Task: estimate the r2SCAN+rVV10 result for Co(IO₃)₃ (R3̄).
Answer: enthalpy of formation -0.4 eV per atom

Q: What does r2SCAN+rVV10 give for ReCl₄ (Cmmm)?
A: The enthalpy of formation is -0.9 eV per atom.

Q: What does r2SCAN meta-GGA give for Fe₁₁Co₃Ir₂ (P4/mmm)?
A: The enthalpy of formation is -0.2 eV per atom.

Q: What does r2SCAN meta-GGA give for YFe₄B (P6/mmm)?
A: The enthalpy of formation is -0.2 eV per atom.

Q: What does r2SCAN meta-GGA give for BaZn₄Ge₄ (I4/m)?
A: The enthalpy of formation is -0.1 eV per atom.

Q: What does DFT (PBE) give for Sc₂Zr₂NbGa₃ (I4/m)?
A: The enthalpy of formation is -0.5 eV per atom.

Q: What does r2SCAN+rVV10 give for Y₂ScH₃Te₃ (P6₃/mmc)?
A: The enthalpy of formation is -1.2 eV per atom.

Task: estimate the r2SCAN meta-GGA result for MgSnN₂ (P4/mmm).
Answer: enthalpy of formation -0.3 eV per atom